Computed values

We ran harmonic transition-state theory on RPBE//rev-vdW-DF2 on Al(N(CH3)2)(EtCp)* → Al(N(CH3)2)* + (EtCp)* at the Al/Ir-terminated IrAl(110) surface (remark: an adsorbate's ring lies on the surface, and has nearly left its metal) and found that its log10(kf/s⁻¹) at 200 °C is 9.3, its log10(kf/s⁻¹) at 300 °C is 10.0 and its log10(kf/s⁻¹) at 400 °C is 10.5.

When Ca on Hf's site next to interstitial H in monoclinic HfO2 [P21/c] (net spin 1 μB at charge -2 and 0 μB at charge -3, in a metastable form at charge -2) is calculated with DD-r2SCAN + one-dimensional multiphonon theory with HSE06 coupling (remark: one charge is never the lowest (negative U); the pair isn't bound at some charges; depends on where the coupling is taken; such values missed their lab check badly, and real capture can be far faster), the direct multiphonon electron capture cross-section at room temperature, charge state -2 is 1.3e-19 cm².

When a surface Ta atom (bonded to 10 Ta, and to 3 C of the adsorbate; 0.2 Å above the adsorbate-free surface's top heavy atom) beside the adsorbed product of the step RuCp2 → Ru(C5H5)* + C5H5* on uncovered (110) face of tantalum (surface coverage 0.81 nm⁻²) is calculated with RPBE ΔSCF on r2SCAN+rVV10 geometries (remark: its lab check passed, but had no case like this; the product may have lower forms), the EB(Ta 4f7/2) (EF = 0, calibrated to one experimental line) is 22.02 eV and the Ta 4f7/2 binding energy shift relative to the substrate peak is 0.46 eV.

We ran RPBE on r2SCAN geometries on substitutional Zn on the Ru site (ZnRu) in RuSi (ruthenium silicide) [Pm-3m] (remark: not checked against measurements) and found that its solution energy of Zn relative to bulk Zn and bulk Ru is 3.18 eV.